Simulation summary

We ran HSE06 on an ultrathin sheet of Tl2HfSe3 (space group P2_1/m) (1L) and found that its electron affinity (EA) is 2.9 eV.
We ran PBEsol on TlHfSe2Cl(001) surface (space group P2_1/m) (film thickness 8.5 Å) and found that its electron affinity (EA) is 4.6 eV.